formula  case  method  remark  result
(0001) face of alpha-quartz SiO2 bearing 9.7 fluorine atoms per square nanometer  etch step (*O)SiF3 + HCl(g) → *OH + SiClF3(g) (HCl breaking the last Si-O back bond; once the site has reacted with 1 HF), periodic slab with a lateral area of 1.44 nm²  HSE06-D3(BJ)//r²SCAN+rVV10 with a ωB97M-V cluster correction  not checked against measurements  energy of adsorption before reaction (negative = favourable) -0.20 eV; relative energy of the separated products (separated reactants = 0) 0.42 eV; reaction energy ΔE_r (free reactants to adsorbed products, desorption excluded) -0.01 eV; E_des of the gaseous product 0.43 eV
single Co adatom on Ru(0001) covered by one pseudomorphic Ag layer  -  r²SCAN+rVV10  the added element's arrangement is assumed  nearest Ag neighbor distance at the minimum-energy binding site 2.56 Å; vertical distance above the outermost atom of the clean surface, at the minimum-energy site 2.00 Å; net Bader charge at the lowest-energy adsorption site 0.25 e; magnitude of the Hirshfeld atomic spin population N↑ − N↓ of the adatom at the minimum-energy site 2.16 Bohr magnetons; ΔE(hcp − fcc) 0.023 eV